First-principles data

[harmonic transition-state theory on rev-vdW-DF2] reaction Ru(Me-amd)2(CO)2* → Ru(CH3NC(CH3)NCH2)(Me-amd)(CO)2* + H* on Ru(10-15) precovered with 11.8 H per nm², 1.69 nm² cell, Me-amd: N,N'-dimethylacetamidinate (remark: this method missed its lab check on clean surfaces' barriers; any barrier to entering the layer is left out; may be too fast, as any rise to the separated fragments isn't counted): log10 of the unblocked reaction probability per gas-surface encounter at 300 °C (no blocking by the layer) = 0.0
[harmonic transition-state theory on rev-vdW-DF2] reaction RhCp(CO)2* → RhCp(CO)* + CO* on Rh(100) (remark: this method missed its lab check on barriers): log10 of the fraction of gas-phase collisions with the surface that lead to reaction at 300 °C = 0.0
[harmonic transition-state theory on r2SCAN+rVV10//rev-vdW-DF2] the reaction HCOOH* → HCO* + OH* on Mo(110) precovered with 10.7 O per nm², 1.12 nm² cell (remark: the same calculation in rev-vdW-DF2 missed its lab check on clean surfaces' barriers; the layer has a lower arrangement that the search missed; the barrier may be far too high, as the path may not begin at the reactant's lowest pose; counts from the reactant's rearranged layer; the top may be too high, as its layer is in a higher form than the reactant's; any barrier to entering the layer is left out): log10 of the unblocked reaction probability per gas-surface encounter at 300 °C (no blocking by the layer) = 0.0
[harmonic transition-state theory on rev-vdW-DF2] dissociation of CO from adsorbed Ir(acac)(CO)₂, leaving Ir(acac)(CO)* and CO*, on Ir(211) with 4.4 Al per nm² precovered, 1.82 nm² cell, acac: acetylacetonate (remark: this method missed its lab check on clean surfaces' barriers; only an estimate, as no saddle converged; may be too fast, as any rise to the separated fragments isn't counted): log10 of the fraction of gas-phase collisions with the surface that lead to reaction at 300 °C = 0.0